Computed values

intermediate in the aqueous oxidation of the Si-Ge bond of Si(OH)3-Ge(SiH3)3 (a cluster model of SiGe) by peracetic acid, 3 further explicit waters, etchant at 1 mol/L, multistep oxidation; at this point: adduct by B3LYP-D4/C-PCM => d(Si–Ge) for the bond to the leaving group 2.429 angstrom
the first intermediate in the aqueous cleavage of the Si-Ge bond of Si(GeH3)(SiH3)(OH)-GeH3 (a cluster model of SiGe) by F⁻, 3 further explicit waters, etchant at 1 mol/L, associative path; at this point: adduct by B3LYP-D4/C-PCM => d(Si–Ge) for the bond to the leaving group 2.554 angstrom, new Si–F bond length 1.805 angstrom, new bond–leaving group bond angle 175 deg